DFT results

Sc₂Ga₃ in Fdd2 was studied in r²SCAN, where its magnetization M equals 0.00 Bohr magnetons per atom.